Relaxed structures from a DFT study of these cases:
- the reaction Hf(OH)3* + F* + H2O(g) → Hf(OH)4* + HF(g) at a top Hf atom (originally bonded to 6 F; already out on the surface, 6.3 Å from its lattice site) on fluorinated monoclinic HfO2(-111), with 18.3 F per nm²
- the reaction Hf(OH)4* → Hf vacancy + Hf(OH)4(g) at a top Hf atom (originally bonded to 6 F; already out on the surface, 6.3 Å from its lattice site) on fluorinated monoclinic HfO2(-111), with 18.3 F per nm²
- the reaction Hf* + 4 F* → Hf vacancy + HfF4(g) at a top Hf atom (originally bonded to 6 F; already out on the surface, 6.3 Å from its lattice site) on fluorinated monoclinic HfO2(-111), with 18.3 F per nm²
- the reaction Hf* + 4 F* + 4 H2O(g) → Hf vacancy + Hf(OH)4(g) + 4 HF(g) at a top Hf atom (originally bonded to 6 F; already out on the surface, 6.3 Å from its lattice site) on fluorinated monoclinic HfO2(-111), with 18.3 F per nm²
- a top Hf atom (originally bonded to 6 F; already out on the surface, 6.3 Å from its lattice site) carrying 3 OH (the surface has 3 F fewer) on fluorinated monoclinic HfO2(-111), with 18.3 F per nm²
- a top Hf atom (originally bonded to 6 F; already out on the surface, 6.3 Å from its lattice site) carrying 4 OH (the surface has 4 F fewer) on fluorinated monoclinic HfO2(-111), with 18.3 F per nm²

They can include metastable forms and reference structures, such as a clean host or a free molecule. Learned potentials proposed many of the starting structures, and made any amorphous part.

A slab (F44H4Hf36O52), relaxed in r2SCAN+rVV10 with the first 48 atoms held:
136
Lattice="11.8704 0 0 -4.9449 11.0328 0 0 0 30" pbc="T T F"
F 9.338 1.95 6.002
F 3.736 5.632 6
F -1.868 9.308 6
F 6.496 1.331 6.55
F 0.893 5.012 6.549
F 7.156 8.689 6.55
F 2.478 2.904 6.79
F 8.741 6.584 6.793
F 3.136 10.257 6.793
F -0.059 2.375 6.91
F 6.208 6.051 6.912
F 0.603 9.726 6.913
F 7.902 3.656 7.112
F 2.297 7.333 7.113
F -3.308 11.009 7.113
F 10.588 0.273 7.436
F 4.982 3.952 7.436
F -0.624 7.63 7.437
O 4.238 0.622 7.831
Hf 9.644 2.478 7.787
O -1.368 4.301 7.831
Hf 4.039 6.155 7.787
O 4.898 7.978 7.832
Hf -1.566 9.832 7.787
Hf 6.326 0.195 8.047
Hf 0.721 3.875 8.045
Hf 6.986 7.552 8.046
Hf 3.796 2.488 8.232
Hf -1.809 6.166 8.234
Hf 4.457 9.844 8.233
F 8.348 0.873 8.5
F 2.743 4.551 8.499
F -2.862 8.229 8.502
Hf 0.484 0.349 8.714
Hf 6.749 4.027 8.713
Hf 1.143 7.705 8.713
F 1.806 2.053 8.871
O 5.873 2.157 8.941
F 8.072 5.729 8.873
O 0.267 5.835 8.941
F 2.467 9.407 8.875
O 6.533 9.512 8.942
O -0.677 2.062 9.205
O 5.588 5.74 9.205
O -0.017 9.419 9.206
O 8.494 3.226 9.455
O 2.889 6.904 9.455
O -2.716 10.583 9.456
O 3.806 2.921 10.174
O -1.799 6.585 10.165
O 4.474 10.263 10.167
O 6.594 0.211 10.481
O 0.992 3.872 10.478
O 7.268 7.542 10.486
O 0.211 0.247 10.817
O 6.479 3.928 10.818
O 0.869 7.608 10.812
Hf 5.478 1.984 11.101
Hf -0.088 5.657 11.061
Hf 6.17 9.315 11.087
O 4.2 0.42 11.263
Hf -0.292 2.304 11.299
O -1.389 4.101 11.291
Hf 5.977 5.978 11.317
O 4.878 7.765 11.256
Hf 0.364 9.67 11.304
O 9.623 1.682 11.539
Hf 8.537 3.482 11.508
O 4.029 5.362 11.549
Hf 2.925 7.148 11.519
Hf -2.682 10.825 11.521
O -1.579 9.035 11.552
Hf 8.344 0.111 11.692
Hf 2.743 3.806 11.739
Hf -2.869 7.468 11.72
O 1.752 1.851 12
O 8.032 5.508 12.026
O 2.405 9.21 11.979
O 7.235 1.908 12.337
O 1.632 5.578 12.323
O -3.965 9.247 12.34
O -1.167 6.532 12.607
O 5.1 10.208 12.622
O 4.413 2.857 12.658
O -0.276 2.589 13.357
O 6.011 6.213 13.379
O 0.423 9.973 13.361
O 2.636 0.031 13.62
O 8.874 3.671 13.643
H -0.051 4.291 13.564
O 3.359 7.476 13.576
O 3.051 10.966 13.831
F 0.169 0.055 13.923
O 2.326 3.631 13.899
O -3.225 7.272 13.851
F 0.835 7.426 13.938
F 6.372 3.707 14.044
Hf 1.453 1.757 14.11
Hf 2.156 9.114 14.104
Hf 7.749 5.393 14.165
F 6.176 8.583 14.324
F 5.485 1.321 14.443
O -0.139 4.859 14.362
Hf -1.165 6.934 14.541
Hf 7.602 1.915 14.572
Hf 4.369 3.32 14.644
Hf 5.12 10.646 14.56
Hf -3.652 9.249 14.724
O 9.636 1.485 14.938
Hf 1.852 5.579 14.863
O -1.572 8.83 14.948
O 3.938 5.221 14.953
Hf 4.844 7.005 15.013
Hf -0.743 10.673 15.043
Hf -1.479 3.356 15.236
F 3.187 1.806 15.394
F 3.915 9.226 15.397
O -2.366 5.546 15.529
F 6.582 5.854 15.737
F 1.013 9.532 15.706
O 0.311 2.251 15.755
O 8.192 3.441 15.898
F 2.629 7.186 15.854
F -2.919 10.724 15.918
F 0.167 6.539 16.038
F 6.418 10.249 16.021
F 7.299 0.941 16.19
F 8.037 8.122 16.245
F 5.364 3.138 16.287
F 1.813 4.477 16.407
H 9.347 5.595 16.483
H 0.603 2.331 16.671
H 7.918 3.321 16.817
F 5.084 7.49 16.828
F 4.445 0.109 16.858
F -1.3 3.721 17.114

A slab (F44H4Hf36O52), relaxed in r2SCAN+rVV10 with the first 48 atoms held:
136
Lattice="11.8704 0 0 -4.9449 11.0328 0 0 0 30" pbc="T T F"
F 9.338 1.95 6.002
F 3.736 5.632 6
F -1.868 9.308 6
F 6.496 1.331 6.55
F 0.893 5.012 6.549
F 7.156 8.689 6.55
F 2.478 2.904 6.79
F 8.741 6.584 6.793
F 3.136 10.257 6.793
F -0.059 2.375 6.91
F 6.208 6.051 6.912
F 0.603 9.726 6.913
F 7.902 3.656 7.112
F 2.297 7.333 7.113
F -3.308 11.009 7.113
F 10.588 0.273 7.436
F 4.982 3.952 7.436
F -0.624 7.63 7.437
O 4.238 0.622 7.831
Hf 9.644 2.478 7.787
O -1.368 4.301 7.831
Hf 4.039 6.155 7.787
O 4.898 7.978 7.832
Hf -1.566 9.832 7.787
Hf 6.326 0.195 8.047
Hf 0.721 3.875 8.045
Hf 6.986 7.552 8.046
Hf 3.796 2.488 8.232
Hf -1.809 6.166 8.234
Hf 4.457 9.844 8.233
F 8.348 0.873 8.5
F 2.743 4.551 8.499
F -2.862 8.229 8.502
Hf 0.484 0.349 8.714
Hf 6.749 4.027 8.713
Hf 1.143 7.705 8.713
F 1.806 2.053 8.871
O 5.873 2.157 8.941
F 8.072 5.729 8.873
O 0.267 5.835 8.941
F 2.467 9.407 8.875
O 6.533 9.512 8.942
O -0.677 2.062 9.205
O 5.588 5.74 9.205
O -0.017 9.419 9.206
O 8.494 3.226 9.455
O 2.889 6.904 9.455
O -2.716 10.583 9.456
O 3.805 2.92 10.174
O -1.799 6.585 10.165
O 4.474 10.262 10.167
O 6.594 0.211 10.48
O 0.992 3.872 10.478
O 7.268 7.542 10.486
O 0.211 0.247 10.817
O 6.479 3.928 10.819
O 0.868 7.608 10.812
Hf 5.478 1.984 11.102
Hf -0.088 5.657 11.061
Hf 6.17 9.315 11.087
O 4.2 0.42 11.264
Hf -0.292 2.303 11.3
O -1.389 4.101 11.293
Hf 5.977 5.978 11.317
O 4.878 7.765 11.257
Hf 0.364 9.67 11.303
O 9.623 1.682 11.54
Hf 8.537 3.481 11.508
Hf 2.926 7.148 11.519
Hf -2.682 10.825 11.521
O 4.029 5.362 11.55
O -1.579 9.035 11.552
Hf 8.344 0.111 11.692
Hf 2.744 3.806 11.739
Hf -2.869 7.468 11.72
O 1.752 1.851 11.999
O 8.031 5.508 12.025
O 2.405 9.21 11.979
O 7.235 1.907 12.337
O 1.631 5.578 12.323
O -3.965 9.246 12.339
O -1.167 6.532 12.608
O 5.1 10.207 12.622
O 4.413 2.857 12.658
O -0.276 2.587 13.357
O 6.01 6.212 13.379
O 0.422 9.973 13.361
O 2.636 0.031 13.62
O 8.872 3.671 13.644
H -0.053 4.295 13.562
O 3.358 7.475 13.576
O 3.051 10.966 13.831
F 0.169 0.052 13.924
O 2.326 3.631 13.9
O -3.226 7.272 13.851
F 0.835 7.425 13.94
F 6.372 3.707 14.046
Hf 1.453 1.757 14.11
Hf 2.156 9.113 14.102
Hf 7.748 5.394 14.164
F 6.176 8.583 14.325
F 5.485 1.319 14.444
O -0.14 4.859 14.362
Hf -1.165 6.932 14.542
Hf 7.602 1.914 14.572
Hf 4.369 3.318 14.645
Hf 5.12 10.645 14.561
Hf -3.652 9.248 14.726
O 9.636 1.484 14.936
Hf 1.853 5.578 14.862
O -1.572 8.829 14.949
O 3.938 5.219 14.953
Hf 4.843 7.004 15.014
Hf -0.744 10.672 15.044
Hf -1.479 3.354 15.235
F 3.186 1.805 15.395
F 3.914 9.225 15.397
O -2.368 5.544 15.528
F 6.582 5.852 15.737
F 1.013 9.53 15.706
O 0.31 2.25 15.755
O 8.195 3.434 15.903
F 2.632 7.182 15.856
F -2.917 10.722 15.919
F 0.168 6.54 16.039
F 6.417 10.249 16.023
F 7.299 0.937 16.189
F 8.036 8.122 16.247
F 5.364 3.136 16.287
F 1.811 4.476 16.407
H 9.346 5.588 16.483
H 0.603 2.334 16.67
H 7.926 3.304 16.821
F 5.087 7.493 16.827
F 4.446 0.107 16.858
F -1.297 3.723 17.113

A slab (F44H4Hf36O52), relaxed in r2SCAN+rVV10 with the first 48 atoms held:
136
Lattice="11.8704 0 0 -4.9449 11.0328 0 0 0 30" pbc="T T F"
F 9.338 1.95 6.002
F 3.736 5.632 6
F -1.868 9.308 6
F 6.496 1.331 6.55
F 0.893 5.012 6.549
F 7.156 8.689 6.55
F 2.478 2.904 6.79
F 8.741 6.584 6.793
F 3.136 10.257 6.793
F -0.059 2.375 6.91
F 6.208 6.051 6.912
F 0.603 9.726 6.913
F 7.902 3.656 7.112
F 2.297 7.333 7.113
F -3.308 11.009 7.113
F 10.588 0.273 7.436
F 4.982 3.952 7.436
F -0.624 7.63 7.437
O 4.238 0.622 7.831
Hf 9.644 2.478 7.787
O -1.368 4.301 7.831
Hf 4.039 6.155 7.787
O 4.898 7.978 7.832
Hf -1.566 9.832 7.787
Hf 6.326 0.195 8.047
Hf 0.721 3.875 8.045
Hf 6.986 7.552 8.046
Hf 3.796 2.488 8.232
Hf -1.809 6.166 8.234
Hf 4.457 9.844 8.233
F 8.348 0.873 8.5
F 2.743 4.551 8.499
F -2.862 8.229 8.502
Hf 0.484 0.349 8.714
Hf 6.749 4.027 8.713
Hf 1.143 7.705 8.713
F 1.806 2.053 8.871
O 5.873 2.157 8.941
F 8.072 5.729 8.873
O 0.267 5.835 8.941
F 2.467 9.407 8.875
O 6.533 9.512 8.942
O -0.677 2.062 9.205
O 5.588 5.74 9.205
O -0.017 9.419 9.206
O 8.494 3.226 9.455
O 2.889 6.904 9.455
O -2.716 10.583 9.456
O 3.805 2.92 10.174
O -1.798 6.58 10.163
O 4.473 10.267 10.17
O 6.597 0.214 10.488
O 0.996 3.865 10.48
O 7.266 7.548 10.488
O 0.213 0.246 10.819
O 6.477 3.93 10.819
O 0.869 7.607 10.812
Hf 5.483 1.984 11.099
Hf -0.08 5.653 11.059
Hf 6.154 9.324 11.102
O 4.872 7.765 11.245
O 4.198 0.421 11.259
Hf -0.293 2.3 11.302
O -1.384 4.1 11.293
Hf 5.978 5.985 11.323
Hf 0.365 9.672 11.302
O 9.623 1.688 11.538
Hf 8.537 3.489 11.509
Hf 2.927 7.147 11.522
Hf -2.679 10.828 11.51
O 4.034 5.359 11.565
O -1.584 9.034 11.551
Hf 8.357 0.112 11.708
Hf 2.744 3.798 11.742
Hf -2.867 7.457 11.706
O 1.753 1.841 12.014
O 8.025 5.514 12.025
O 2.404 9.211 11.975
O 7.237 1.917 12.34
O 1.634 5.571 12.325
O -3.971 9.246 12.352
O -1.158 6.529 12.598
O 5.104 10.209 12.642
O 4.407 2.847 12.655
O -0.276 2.567 13.361
O 6.037 6.289 13.385
O 0.414 9.976 13.355
O 8.875 3.701 13.634
H -0.049 4.289 13.556
O 3.356 7.48 13.573
O -2.325 11.029 13.618
O -3.198 7.268 13.842
O 3.03 10.975 13.842
O 2.321 3.616 13.906
F 0.841 7.424 13.935
F 6.35 3.744 14.006
F 0.15 0.016 14.051
Hf 1.437 1.738 14.13
Hf 2.149 9.116 14.091
Hf 7.745 5.404 14.184
F 5.478 1.324 14.435
O -0.137 4.854 14.355
Hf -1.146 6.926 14.532
F 6.18 8.674 14.454
Hf 7.582 1.946 14.563
Hf 4.359 3.324 14.634
Hf -3.582 9.248 14.624
Hf 5.069 10.672 14.63
O 9.594 1.537 14.911
O 3.952 5.231 14.917
Hf 1.862 5.57 14.859
O -1.538 8.828 14.943
Hf 4.842 7.031 15.026
Hf -0.735 10.683 15.051
Hf -1.49 3.373 15.236
F 3.196 1.786 15.383
F 3.866 9.205 15.4
O -2.359 5.569 15.539
F 6.576 5.878 15.747
F 1.017 9.555 15.702
O 0.297 2.277 15.759
O 8.142 3.51 15.863
F 2.629 7.164 15.859
F -2.972 10.733 15.892
F 0.178 6.523 16.034
F 7.289 0.981 16.189
F 8.003 8.223 16.205
F 5.373 3.14 16.266
F 6.081 10.487 16.261
F 1.844 4.469 16.403
H -2.492 5.599 16.497
H 0.549 2.278 16.69
H 7.837 3.418 16.776
F 4.415 0.084 16.875
F 5.044 7.465 16.855
F -1.353 3.714 17.12

A slab (F44H4Hf36O52), relaxed in r2SCAN+rVV10 with the first 48 atoms held:
136
Lattice="11.8704 0 0 -4.9449 11.0328 0 0 0 30" pbc="T T F"
F 9.338 1.95 6.002
F 3.736 5.632 6
F -1.868 9.308 6
F 6.496 1.331 6.55
F 0.893 5.012 6.549
F 7.156 8.689 6.55
F 2.478 2.904 6.79
F 8.741 6.584 6.793
F 3.136 10.257 6.793
F -0.059 2.375 6.91
F 6.208 6.051 6.912
F 0.603 9.726 6.913
F 7.902 3.656 7.112
F 2.297 7.333 7.113
F -3.308 11.009 7.113
F 10.588 0.273 7.436
F 4.982 3.952 7.436
F -0.624 7.63 7.437
O 4.238 0.622 7.831
Hf 9.644 2.478 7.787
O -1.368 4.301 7.831
Hf 4.039 6.155 7.787
O 4.898 7.978 7.832
Hf -1.566 9.832 7.787
Hf 6.326 0.195 8.047
Hf 0.721 3.875 8.045
Hf 6.986 7.552 8.046
Hf 3.796 2.488 8.232
Hf -1.809 6.166 8.234
Hf 4.457 9.844 8.233
F 8.348 0.873 8.5
F 2.743 4.551 8.499
F -2.862 8.229 8.502
Hf 0.484 0.349 8.714
Hf 6.749 4.027 8.713
Hf 1.143 7.705 8.713
F 1.806 2.053 8.871
O 5.873 2.157 8.941
F 8.072 5.729 8.873
O 0.267 5.835 8.941
F 2.467 9.407 8.875
O 6.533 9.512 8.942
O -0.677 2.062 9.205
O 5.588 5.74 9.205
O -0.017 9.419 9.206
O 8.494 3.226 9.455
O 2.889 6.904 9.455
O -2.716 10.583 9.456
O 3.802 2.909 10.176
O -1.79 6.598 10.165
O 4.469 10.27 10.168
O 6.601 0.186 10.486
O 1.005 3.875 10.504
O 7.271 7.551 10.502
O 0.214 0.268 10.812
O 6.482 3.935 10.819
O 0.88 7.612 10.813
Hf 5.496 1.973 11.095
Hf -0.109 5.659 11.099
Hf 6.159 9.334 11.096
O -1.402 4.097 11.243
O 4.875 7.768 11.244
O 4.212 0.42 11.269
Hf -0.29 2.321 11.318
Hf 6 5.988 11.334
Hf 0.375 9.661 11.311
Hf 8.529 3.478 11.488
Hf 2.945 7.154 11.49
Hf -2.679 10.854 11.503
O 9.638 1.675 11.566
O 4.046 5.355 11.576
O -1.575 9.055 11.569
Hf 8.354 0.101 11.72
Hf 2.752 3.782 11.74
Hf -2.85 7.473 11.724
O 8.066 5.511 12.03
O 2.429 9.185 12.03
O 1.739 1.853 12.054
O 7.231 1.889 12.324
O 1.662 5.592 12.341
O -3.966 9.299 12.324
O 4.437 2.845 12.648
O -1.159 6.537 12.614
O 5.075 10.182 12.63
O -0.241 2.725 13.379
O 6.081 6.345 13.36
O 0.446 9.967 13.369
O 2.638 0.029 13.619
O 8.855 3.596 13.567
O 3.32 7.352 13.605
O -3.231 7.381 13.848
F 0.082 0.13 13.902
O 2.393 3.64 13.92
O 3.039 10.977 13.889
F 6.392 3.789 13.99
F 0.782 7.447 13.957
Hf 1.453 1.757 14.198
Hf 7.851 5.399 14.18
Hf 2.153 9.078 14.153
F 5.545 1.363 14.435
F 0.048 5.052 14.421
F 6.206 8.763 14.439
Hf 7.631 1.979 14.578
Hf 4.423 3.361 14.616
Hf 2.047 5.698 14.581
Hf -1.22 7.026 14.6
Hf -3.582 9.376 14.575
Hf 5.058 10.727 14.602
O 9.645 1.602 14.901
Hf -1.406 3.485 14.972
O 4.041 5.277 14.956
Hf 4.97 7.07 14.987
O -1.609 8.977 14.99
Hf -0.678 10.742 15.008
O -2.249 5.448 15.154
F 3.946 9.149 15.342
F 3.281 1.811 15.36
F 6.679 5.98 15.723
F 1.066 9.707 15.728
F 1.644 0.05 15.767
O 0.269 2.321 15.781
O 8.208 3.568 15.842
F 2.372 7.338 15.779
F 7.362 1.049 16.235
F 7.962 8.469 16.219
F 5.432 3.161 16.253
F 1.75 4.78 16.285
F -0.262 6.854 16.297
F 6.011 10.608 16.273
H 0.237 1.762 16.57
H 7.872 3.546 16.747
F 4.231 0.003 16.874
F 4.957 7.353 16.856
O -0.816 4.254 16.986
H 0.164 4.292 17.009
H -1.082 5.181 17.114

A slab (F44H4Hf36O52), relaxed in r2SCAN+rVV10 with the first 48 atoms held:
136
Lattice="11.8704 0 0 -4.9449 11.0328 0 0 0 30" pbc="T T F"
F 9.338 1.95 6.002
F 3.736 5.632 6
F -1.868 9.308 6
F 6.496 1.331 6.55
F 0.893 5.012 6.549
F 7.156 8.689 6.55
F 2.478 2.904 6.79
F 8.741 6.584 6.793
F 3.136 10.257 6.793
F -0.059 2.375 6.91
F 6.208 6.051 6.912
F 0.603 9.726 6.913
F 7.902 3.656 7.112
F 2.297 7.333 7.113
F -3.308 11.009 7.113
F 10.588 0.273 7.436
F 4.982 3.952 7.436
F -0.624 7.63 7.437
O 4.238 0.622 7.831
Hf 9.644 2.478 7.787
O -1.368 4.301 7.831
Hf 4.039 6.155 7.787
O 4.898 7.978 7.832
Hf -1.566 9.832 7.787
Hf 6.326 0.195 8.047
Hf 0.721 3.875 8.045
Hf 6.986 7.552 8.046
Hf 3.796 2.488 8.232
Hf -1.809 6.166 8.234
Hf 4.457 9.844 8.233
F 8.348 0.873 8.5
F 2.743 4.551 8.499
F -2.862 8.229 8.502
Hf 0.484 0.349 8.714
Hf 6.749 4.027 8.713
Hf 1.143 7.705 8.713
F 1.806 2.053 8.871
O 5.873 2.157 8.941
F 8.072 5.729 8.873
O 0.267 5.835 8.941
F 2.467 9.407 8.875
O 6.533 9.512 8.942
O -0.677 2.062 9.205
O 5.588 5.74 9.205
O -0.017 9.419 9.206
O 8.494 3.226 9.455
O 2.889 6.904 9.455
O -2.716 10.583 9.456
O 3.79 2.899 10.188
O -1.784 6.588 10.176
O 4.482 10.315 10.158
O 6.602 0.19 10.488
O 1.013 3.871 10.525
O 7.262 7.56 10.48
O 0.216 0.271 10.799
O 6.477 3.944 10.814
O 0.88 7.613 10.824
Hf 5.481 1.987 11.111
Hf -0.108 5.655 11.107
Hf 6.154 9.334 11.092
O 4.85 7.78 11.186
O 4.206 0.415 11.262
Hf -0.269 2.298 11.257
O -1.381 4.081 11.271
Hf 5.968 6 11.283
Hf 0.377 9.678 11.317
Hf 8.54 3.504 11.516
Hf 2.934 7.166 11.482
Hf -2.679 10.848 11.517
O 9.679 1.692 11.647
O 4.009 5.367 11.562
O -1.559 9.038 11.574
Hf 8.365 0.105 11.72
Hf -2.855 7.479 11.722
Hf 2.787 3.753 11.807
O 8.021 5.554 11.975
O 2.433 9.217 12.026
O 1.737 1.832 12.098
O 7.24 1.905 12.284
O -3.966 9.283 12.291
O 1.623 5.594 12.369
O 5.052 10.124 12.617
O 4.484 2.846 12.689
O -1.187 6.466 12.676
F -0.138 2.8 13.336
O 5.995 6.37 13.308
O 0.482 10.019 13.379
O 8.708 3.703 13.586
O 3.263 7.376 13.581
O -2.25 10.974 13.608
O -3.215 7.387 13.841
O 8.047 0.033 13.927
O 2.397 3.663 13.942
O 0.145 0.182 14.019
H -0.287 4.324 14.104
Hf 7.652 5.417 14.072
F 0.694 7.49 14.087
Hf 2.175 9.134 14.147
Hf 1.483 1.656 14.272
Hf 7.692 2.134 14.444
O 6.448 3.81 14.55
Hf 2.071 5.728 14.5
F 6.241 8.792 14.496
Hf -3.555 9.425 14.545
Hf 5.193 10.799 14.571
F 5.662 1.365 14.653
F 9.766 1.725 14.709
O -0.033 5.045 14.713
Hf -1.308 6.929 14.655
Hf 4.498 3.417 14.767
O 4.046 5.36 14.903
Hf 4.933 7.152 15.035
O -1.506 8.891 15.018
Hf -0.652 10.729 15.05
F 3.361 1.706 15.219
F 4.014 9.167 15.284
F 9.237 5.541 15.409
F 6.697 6.269 15.692
F 1.837 0.008 15.828
F 2.35 7.402 15.756
F 1.177 9.817 15.755
O 0.534 2.467 15.994
F 8.008 8.591 16.237
F 7.691 1.835 16.314
O 1.898 4.858 16.399
F 5.812 10.812 16.395
H 0.086 1.737 16.459
O -0.557 6.451 16.622
F 4.612 3.317 16.67
Hf -0.112 4.363 16.855
F 4.75 7.234 16.914
F -0.668 10.966 16.927
F 10.055 3.517 16.978
H 2.59 4.986 17.059
H -0.555 7.072 17.358
F 0.348 4.458 18.679

A slab (F44H4Hf36O52), relaxed in r2SCAN+rVV10 with the first 48 atoms held:
136
Lattice="11.8704 0 0 -4.9449 11.0328 0 0 0 30" pbc="T T F"
F 9.338 1.95 6.002
F 3.736 5.632 6
F -1.868 9.308 6
F 6.496 1.331 6.55
F 0.893 5.012 6.549
F 7.156 8.689 6.55
F 2.478 2.904 6.79
F 8.741 6.584 6.793
F 3.136 10.257 6.793
F -0.059 2.375 6.91
F 6.208 6.051 6.912
F 0.603 9.726 6.913
F 7.902 3.656 7.112
F 2.297 7.333 7.113
F -3.308 11.009 7.113
F 10.588 0.273 7.436
F 4.982 3.952 7.436
F -0.624 7.63 7.437
O 4.238 0.622 7.831
Hf 9.644 2.478 7.787
O -1.368 4.301 7.831
Hf 4.039 6.155 7.787
O 4.898 7.978 7.832
Hf -1.566 9.832 7.787
Hf 6.326 0.195 8.047
Hf 0.721 3.875 8.045
Hf 6.986 7.552 8.046
Hf 3.796 2.488 8.232
Hf -1.809 6.166 8.234
Hf 4.457 9.844 8.233
F 8.348 0.873 8.5
F 2.743 4.551 8.499
F -2.862 8.229 8.502
Hf 0.484 0.349 8.714
Hf 6.749 4.027 8.713
Hf 1.143 7.705 8.713
F 1.806 2.053 8.871
O 5.873 2.157 8.941
F 8.072 5.729 8.873
O 0.267 5.835 8.941
F 2.467 9.407 8.875
O 6.533 9.512 8.942
O -0.677 2.062 9.205
O 5.588 5.74 9.205
O -0.017 9.419 9.206
O 8.494 3.226 9.455
O 2.889 6.904 9.455
O -2.716 10.583 9.456
O 3.795 2.904 10.187
O -1.782 6.59 10.178
O 4.481 10.314 10.158
O 6.604 0.188 10.485
O 1.017 3.874 10.533
O 7.265 7.563 10.48
O 0.216 0.272 10.803
O 6.479 3.945 10.815
O 0.882 7.615 10.824
Hf 5.48 1.986 11.109
Hf -0.109 5.652 11.119
Hf 6.157 9.335 11.092
O 4.851 7.782 11.185
O 4.209 0.413 11.256
Hf -0.266 2.302 11.27
O -1.384 4.081 11.258
Hf 5.969 6.002 11.281
Hf 0.379 9.678 11.317
Hf 8.545 3.503 11.506
Hf 2.935 7.168 11.481
Hf -2.677 10.85 11.515
O 9.673 1.69 11.639
O 4.014 5.368 11.566
O -1.555 9.039 11.578
Hf 8.366 0.104 11.717
Hf -2.851 7.482 11.722
Hf 2.786 3.755 11.804
O 8.026 5.557 11.972
O 2.433 9.218 12.033
O 1.758 1.831 12.084
O 7.236 1.899 12.282
O -3.965 9.283 12.291
O 1.628 5.605 12.369
O 5.051 10.126 12.619
O 4.488 2.838 12.691
O -1.179 6.473 12.685
F -0.133 2.743 13.323
O 5.998 6.38 13.307
O 0.482 10.026 13.384
O 8.697 3.69 13.572
O 3.27 7.376 13.582
O -2.252 10.973 13.604
O -3.212 7.393 13.846
O 8.045 0.039 13.942
O 2.405 3.676 13.935
O 0.151 0.167 14.038
Hf 7.656 5.418 14.058
F 0.698 7.486 14.099
Hf 2.176 9.136 14.153
Hf 1.469 1.671 14.257
Hf 7.692 2.145 14.421
O 6.443 3.816 14.519
Hf 2.088 5.732 14.493
F 6.242 8.796 14.502
Hf -3.555 9.432 14.544
Hf 5.195 10.799 14.571
F 5.687 1.367 14.701
F 9.762 1.724 14.707
F 0.01 5.096 14.702
Hf -1.308 6.95 14.658
Hf 4.498 3.422 14.761
O 4.051 5.365 14.926
Hf 4.942 7.155 15.039
O -1.505 8.896 15.023
Hf -0.659 10.739 15.051
F 3.361 1.712 15.199
F 4.016 9.17 15.282
F 9.275 5.503 15.356
F 6.712 6.261 15.688
F 1.861 0.003 15.83
F 2.373 7.406 15.758
F 1.174 9.816 15.758
O 0.543 2.459 15.986
F 8.011 8.594 16.238
F 7.782 2.046 16.342
O 1.856 4.865 16.365
F 5.775 10.836 16.411
H 0.118 1.725 16.463
O -0.594 6.433 16.613
F 4.664 3.286 16.657
Hf -0.162 4.321 16.862
F 4.79 7.268 16.919
F -0.658 10.985 16.927
O 10.03 3.503 17.144
H 2.513 5.01 17.056
H 9.235 2.962 17.192
H -0.687 7.024 17.369
F 0.432 4.408 18.645
